B20 MnSi(001) (space group P2₁3, no. 198), thickness t = 6.7 Å; PBEsol; workfunction: 4.39 eV
NiGe, film with its surfaces parallel to the (100) planes, film thickness ~8 Å; PBE+SOC; workfunction: 4.44 eV
Ta3Ge4Si2 (space group C2), (001) surface, 13.4 Å film; r2SCAN; workfunction: 4.33 eV
TaSe₂, two-dimensional crystal; r2SCAN; workfunction: 4.82 eV
Ag₃Ca₃P₂As(101̄0) (space group P6̄2m, no. 189), thickness t = 18.1 Å; HSE06 (remark: doubtful: the step to a band edge, which was taken from another method's bands, may not hold here); workfunction: 2.60 eV
CuNiSeTe (space group R3m), (11-20) surface, 7.3 Å film; PBEsol; workfunction: 4.77 eV
MnFeB8 (space group P2/m), (110) surface, 7.5 Å film; PBE; workfunction: 4.95 eV
Cu₃Mn₂(100) (space group C2/m, no. 12), thickness t = 11.0 Å; PBE; workfunction: 3.73 eV
FeB-type LaSi(001), thickness t = 11.9 Å; PBE+D3; workfunction: 3.12 eV
Ni, (001) film, about 9 Å thick, with Ru for the outermost Ni; PBE; workfunction: 5.04 eV
AlZr₂N MAX phase(101̄0), thickness t = 8.4 Å; PBEsol; workfunction: 3.92 eV
WGeSi, film with its surfaces parallel to the (100) planes, around 8 angstroms thick, outermost germanium swapped out for titanium; LDA; workfunction: 4.40 eV
MnNbBaAs₂(100) (space group I4̄m2, no. 119), thickness t = 4.0 Å; PBE; workfunction: 4.01 eV
AgAl₃(111) (space group Pm3̄m, no. 221), thickness t = 9.3 Å; PBE+D3; workfunction: 4.05 eV
rock-salt LaSe (space group Fm-3m), (001) surface, 18.3 Å film; PBE; workfunction: 2.41 eV
YLa(101̄0) (space group R3̄m, no. 166), thickness t = 7.4 Å; PBE; workfunction: 3.02 eV